formula; space group; system; functional; remark; result
GeC; P21/m; -; r2SCAN+rVV10; -; "density 4.33 g/cm³; energy above competing phases 54 meV/atom; cohesive energy 5.83 eV/atom; states at Fermi level 0.01 per eV per atom"
BPSe3; P-3; -; r2SCAN+rVV10; -; formation energy -0.2 eV per atom
Y2GeTe4; C222; -; r2SCAN+rVV10; -; volume 33 Å³ per atom
Ca2Bi2P3O12Cl; Cm; -; r2SCAN; -; "shear modulus 26 GPa; Young's modulus 67 GPa"
ZrNb3Fe8 intermetallic; P-3m1; (10-11) facet; r2SCAN; -; surface energy 2.6 J/m²
GeRu2O5; P63/mmc; -; r2SCAN; the magnetic order is undecided; "largest atomic moment 0.70 μB; magnetisation 0.26 T; size of the spin polarisation at Fermi level 100 %; lead of parallel spins over the best other order 0.0 meV per magnetic atom"
magnesium cadmium selenide MgCdSe2; I-42d; -; G0W0 with the Wannier-Mott model (from r2SCAN); with the binding by the Wannier-Mott model; theoretical optical gap by G0W0 and the Bethe-Salpeter equation 3.02 eV
Ba3MnIr3O14; Cm; -; r2SCAN; -; "gain of the lowest order found, collinear or not, over the try's own 15.9 meV per magnetic atom; gain of a non-collinear order with the crystal held 0.0 meV per magnetic atom; gain of a non-collinear order over the lowest collinear one 0.0 meV per magnetic atom; gain of a non-coplanar order over the lowest flat or collinear one 0.0 meV per magnetic atom; lead of the lowest order, collinear or not, over parallel spins 32 meV per magnetic atom; magnetisation with spins free to turn 0.03 T"
Fe4GeO8; R3m; -; r2SCAN; -; formation energy -1.6 eV per atom
strontium copper oxide SrCu4O3; Pbcn; -; r2SCAN; -; formation energy -1.1 eV per atom
MnFeAl3Si; P42/mnm; -; r2SCAN; -; volume 12 Å³ per atom
CuAl2-type Sn2Fe; -; -; r2SCAN; -; "shear modulus 61 GPa; Young's modulus 147 GPa"
GeRuO3; Cmc21; -; r2SCAN; the magnetic order is undecided; "largest atomic moment 1.11 μB; magnetisation 0.05 T; size of the spin polarisation at Fermi level 15 %; lead of parallel spins over the best other order -5 meV per magnetic atom"
calcium nickel manganese nitride CaNiMn4N4; P21/m; -; r2SCAN; -; "shear modulus 51 GPa; Young's modulus 134 GPa"
CrN; F-43m; -; r2SCAN; -; theoretical band gap 0.0 eV
tantalum niobium telluride TaNb2Te5; C2/m; -; r2SCAN+rVV10; -; "largest atomic moment 0.13 μB; magnetisation 0.00 T; size of the spin polarisation at Fermi level 0.00 %; lead of parallel spins over the best other order -6 meV per magnetic atom"
Sc6MnNi intermetallic; Pnma; -; r2SCAN; -; formation energy -0.1 eV per atom
MgCr3S4; C2/c; -; a study of an altermagnet's splitting in HSE06 (with r2SCAN's k-mesh correction); from a coarse k-mesh; mean altermagnetic splitting in HSE06 0.067 eV
ZnSiN2; I-42d; -; r2SCAN; -; theoretical band gap 3.8 eV
BaZnPtTe3; Pmn21; -; r2SCAN; -; formation energy -0.9 eV per atom
lithium gallium bromide LiGaBr4; P21/c; -; r2SCAN+rVV10; -; formation energy -1.2 eV per atom
mercury indium antimonide HgInSb2; R-3m; -; r2SCAN+rVV10; -; net magnetic moment 0.0 μB per atom
Tl5Si2; Imma; -; r2SCAN; -; formation energy 0.0 eV per atom
Cs12Ag2S5; I4/mmm; (001) surface; r2SCAN; -; surface energy 0.3 J/m²
magnesium iron selenide Mg2Fe2Se5; C2; -; r2SCAN+rVV10; -; net magnetic moment 0.0 μB per atom
Sr2Mg12Sn7 intermetallic; I4/mmm; -; r2SCAN; -; "density 3.81 g/cm³; energy above competing phases -3 meV/atom; cohesive energy 2.60 eV/atom; states at Fermi level 0.01 per eV per atom"
W2Ti3B4C3; P-6m2; (20-25) facet; r2SCAN; -; surface energy 3.2 J/m²
cesium lead zinc oxide Cs2PbZnO4; I-4; (301) facet; r2SCAN; may be polar; surface energy 0.6 J/m²
lithium iron cobalt germanide Li8FeCo7Ge8; P-4m2; -; r2SCAN; -; "shear modulus 29 GPa; Young's modulus 73 GPa"
HfMo4C5; I4/m; -; r2SCAN; -; "density 9.54 g/cm³; energy above competing phases 228 meV/atom; cohesive energy 6.82 eV/atom; states at Fermi level 0.39 per eV per atom"
TiO(SO3); R-3m; -; r2SCAN+U+rVV10; -; formation energy -2.0 eV per atom
ThScAu2InSn; P-4m2; -; r2SCAN; -; formation energy -0.8 eV per atom